Simulation summary

Formula; System; Functional; Remark; Log10 of the uptake rate on Ru(0001) over that on SiOCH (150 °C); Log10 of the uptake rate on Ru(0001) over that on SiOCH (250 °C); Log10 of the uptake rate on Ru(0001) over that on SiOCH (350 °C)
bare Ru(0001) versus methylated amorphous SiO2 (a model of SiOCH), with 2.8 Si-CH3 and 1.4 OH per nm²; initial uptake of RuO4 with no inhibitor, precursor at 10 Pa; transition-state theory on optB88-vdW//r2SCAN+rVV10 (no better than guessing on published processes); "r2SCAN+rVV10 missed its lab check on sticking probabilities; first steps on ideal surfaces, not a film's selectivity; one patch of a glass that a learned potential made; the slab may have a lower form; this approach missed its lab check on selectivity; uptake on Ru(0001) may be too high; uptake on SiOCH may be too low"; 12.0; 10.5; 9.5